- bare TiN(100), C atom (bonded to 3 H and N; one of 10 alike) of intact adsorbed Ta(NMe2)5, coverage 0.86 per nm²: r²SCAN ΔSCF on r²SCAN+rVV10 geometries (remark: not checked against measurements) initial-state part of the C 1s shift (relative to C bonded to 3 H and N in gaseous Ta(NMe2)5, after adding the adsorbate-free surface's work function) 0.14 eV